| crystal | system | theory | mean Mg–O_sulfuryl distance [Å] | mean Mg–O(H2O) bond length [Å] | number of solute–outer water hydrogen bonds with the solute as donor | count of accepted hydrogen bonds from outer-sphere water |
|---|---|---|---|---|---|---|
| aqueous [Mg(HSO4)(H2O)5]⁺ | octahedral, singlet, ligand bound by 1 sulfuryl O, protonated at sulfuryl O; ligand, in any protonation state: sulfate | B3LYP-D4/C-PCM with 12 explicit outer waters | 2.108 | 2.097 | 9 | 4 |